CNH2 on the (10-15) surface of ruthenium | rev-vdW-DF2 (remark: this method missed its lab check) | E_form (ref. CH4(g), NH3(g), H2(g)) 0.35 eV
MoH2(cyclo[CCHCHCHCH])Cp adsorbed on Mo(321) | rev-vdW-DF2 (remark: this method missed its lab check; some starts fell apart, so it may be short-lived) | formation energy relative to Mo(s), CH4(g) and H2(g) 6.52 eV